{"formula": "PtSnTi2Te8", "sg": "#10", "xc": "optB88-vdW", "D(E) averaged from about 0.4 eV below to about 0.4 eV above EF [states/eV per atom]": 0.578}